Calculated properties

## amorphous SiO2 with 4.1 OH per nm², loss peak (mostly the O-H stretch of hydrogen-bonded OH bonded to Hf and Si) in the infrared difference spectrum (after less before, reacting groups only, field normal to the surface, 20 cm-1 line width) of the step O-H* + O-HfI3* → (O)2HfI2* + HI (earlier: HfI4 binds at O-H and loses I as HI), 1.5 nm² cell
r2SCAN+rVV10 results
remark: such values missed their lab check in r2SCAN+rVV10; one small patch, and a learned potential made the glass; the product may have lower forms
harmonic wavenumber: 3431 cm-1